Simulation summary

RhPO4 [#63] / DFT-r2SCAN / crystallographic density Dx: 5.15 g/cc / ΔE vs. competing phases: 11 meV atom⁻¹ / cohesion energy: 5.07 eV/atom